HSE06@PBE gives a neutral oxygen vacancy (next to 1 Ge) in GeHfO8SiZr in No. 119 (36 atoms/cell) a theoretical maximum gap around the Fermi energy of 4.774 eV and a theoretical electronic gap between occupied and empty levels of 4.774 eV.